DFT results

Q: What does optPBE-vdW give for orthorhombic intermetallic Hf₆Nb₂WIn₃ (Cmmm)?
A: The DOS near E_F (about ±0.4 eV) is 0.834 states/eV per atom.